Calculated properties

* amorphous W39Si23N38: r2SCAN meta-GGA (remark: not checked against measurements; a learned potential made the glass) mean number of N neighbors of a Si atom (within 2.2 Å) 2.3